Simulation summary

HSE06 run on Ti4CoSn intermetallic (P4/mcc), point defect Cd_Sn, 1 out of 4 finished: density of states N(E) averaged over approximately EF ± 0.4 eV = 0.833 states/eV per atom
SOGGA run on tantalum niobium nitride Ta2NbN3 (P6_3/mmc), point defect O_i^0, 48-atom host supercell finished: density of states N(E) averaged over approximately EF ± 0.4 eV = 0.276 states/eV per atom
PBEsol run on calcium vanadium boride CaVB4 (P6/mmm), point defect Mn_V, 1 out of 4 (remark: doubtful: the average over energy may be far from the value at the Fermi level itself, and can even change the other way) finished: density of states N(E) averaged over approximately EF ± 0.4 eV = 0.366 states/eV per atom
optB86b-vdW run on Hf2Zr2Al3 (P6/mmm), Ta substituting for Zr, 1 in 12 finished: density of states N(E) averaged over approximately EF ± 0.4 eV = 0.586 states/eV per atom
vdW-DF-cx run on Bi4SeS2 (R-3m), neutral Se vacancy, 28-atom cell finished: density of states N(E) averaged over approximately EF ± 0.4 eV = 0.288 states/eV per atom
PBEsol run on ZrIr intermetallic (P2_1/m), point defect Zr_Ir^0 (14-fold site), 32-atom host supercell finished: density of states N(E) averaged over approximately EF ± 0.4 eV = 0.635 states/eV per atom
MS0 run on In3N2As (Cm) finished: density of states N(E) averaged over approximately EF ± 0.4 eV = 0.073 states/eV per atom
optB88-vdW run on In5Sn2 intermetallic (C2/m) finished: density of states N(E) averaged over approximately EF ± 0.4 eV = 0.485 states/eV per atom
r2SCAN run on ordered Ta0.75Nb0.25P (Pmm2), point defect V_P^0 (site 3 of 4), 32-atom host supercell finished: density of states N(E) averaged over approximately EF ± 0.4 eV = 0.273 states/eV per atom
vdW-DF run on Ca2Rh3Ni (R-3m), neutral C interstitial, 24-atom cell finished: density of states N(E) averaged over approximately EF ± 0.4 eV = 0.699 states/eV per atom
r2SCAN+rVV10 run on Ti2IrRhNi2Al2 (P-4m2), neutral Ti-on-Al antisite, 32-atom cell finished: density of states N(E) averaged over approximately EF ± 0.4 eV = 0.756 states/eV per atom
WC run on YCaTeSe (R3m) finished: density of states N(E) averaged over approximately EF ± 0.4 eV = 0.400 states/eV per atom
PBEsol run on europium indium iridium germanide EuIn2Ir4Ge4 (I-42m) finished: density of states N(E) averaged over approximately EF ± 0.4 eV = 0.881 states/eV per atom, spin polarization near EF = 82.29 %, largest on-site spin moment = 6.760 μ_B
r2SCAN+SOC run on lanthanum rhodium gallium germanide LaRh2GaGe (I4mm), point defect Ga_Ge^0, 25-atom host supercell finished: density of states N(E) averaged over approximately EF ± 0.4 eV = 0.470 states/eV per atom
r2SCAN run on copper zinc germanide Cu9Zn2Ge (P4/mmm), point defect V_Cu^0 (site 2 of 4), 48-atom host supercell finished: density of states N(E) averaged over approximately EF ± 0.4 eV = 0.281 states/eV per atom
PBEsol run on Mn2Fe3Pt3Ni8 intermetallic (Pm), point defect Ag_Mn (next to 1 Fe, 1 Mn, 8 Ni and 2 Pt), 1 out of 4 finished: density of states N(E) averaged over approximately EF ± 0.4 eV = 0.973 states/eV per atom, spin polarization near EF = -24.19 %, total magnetization of the cell = 38.51 μ_B, largest on-site spin moment = 3.444 μ_B